GGA-PBEsol run on AlRu3Sc2 (#65), (100) facet, slab thickness = 6.5 Å finished: surface energy = 2.3 J/m2
GGA-PBEsol run on Cu2YLaO4 (#164), S_O (site 2 of 2), 1/16 substitution finished: calculated widest gap near the Fermi level = 2.328 eV, calculated gap between filled and empty levels = 2.328 eV
HSE run on GaZnPdIr2FeTi2 (#24) finished: calculated band gap = 0.0 eV
vdW-DF run on TaLaN2O (#57), (010) facet, slab thickness = 11.2 Å finished: electron affinity = 3.4 eV
SOGGA run on Rb2MgHF3, (100) film, about 10 Å thick ({100} on the underlying tetragonal axes), with K for the outermost Rb finished: ionization potential = 4.8 eV
HSEsol run on D022 tantalum trialuminide (#139), Au_Al (site 1 of 2), 1/27 substitution finished: density of states within about 0.4 eV of the Fermi level = 0.192 states/eV per atom
optB88-vdW run on Rh3Nb2Mg (#123), (101) facet, slab thickness = 11.2 Å finished: work function = 4.4 eV
GGA-PBEsol run on AlPtHf (#189), (10-10) facet, slab thickness = 18.4 Å finished: work function = 4.1 eV
r2SCAN+D3(BJ) run on Al2In5Sb7 (#8), Ga_Al (site 1 of 2), 1/6 substitution finished: calculated widest gap near the Fermi level = 0.442 eV, calculated gap between filled and empty levels = 0.442 eV
BEEF-vdW run on ilmenite CdSnO3 (R-3), neutral Cd interstitial, 40-atom cell, from the pure elements (remark: doubtful: it includes the strain energy of another functional's geometry) finished: formation energy = 3.5 eV
HSE run on ordered Zr0.5Ti0.5Ge2O6 (#5), v_O (q = 0) (site 3 of 6), periodic cell with 36 atoms finished: mean outward shift of the defect site's first shell of neighbours = -0.044 Å, largest shift of a host atom = 0.374 Å
HSE run on PtLa2Si2 (#12) finished: density of states within about 0.2 eV of the Fermi level = 0.368 states/eV per atom
HSE run on In3Au6Sb2 (#14), (010) facet, slab thickness = 11.3 Å finished: calculated band gap = 0.0 eV
HSE run on InTi2Ba3O9 (#164) finished: density of states within about 0.4 eV of the Fermi level = 0.219 states/eV per atom, spin polarisation near the Fermi level = -87.20 %, largest spin moment on one atom = 0.277 μB
HSE run on PdZn5 (Amm2), (010) surface, 7.0 Å film finished: work function = 4.2 eV
B3PW91 run on Ba3PbO4 (P4mm) finished: calculated band gap = 3.5 eV